DFT results

compound	symmetry	method	result	observed
Fe₂Si₃	P-3m1	a calculation of the electrons' pair interaction (RPA screening on LDA's bands)	screened Coulomb repulsion μ 0.42	-
black elemental phosphorus	Cmce	r²SCAN+rVV10	formation energy 0.00 eV/atom	P (red): formation enthalpy = -17.6 kJ/mol (298.15 K)